First-principles data

ScNi4Ga in F-43m, #216, neutral nickel-site vacancy (VNi), 24-atom cell, chemical potentials of the pure elements
functional: DFT (PBEsol)
E_f: 1.48 eV